Computed values

crystal  space group  case  method  theoretical largest eigenvalue gap in the neighborhood of the Fermi level [eV]  theoretical electronic gap between occupied and empty levels [eV]
YSc2InN4  R3m  neutral In-on-Y antisite, 32-atom host supercell  DFT (LDA)  0.778  0.778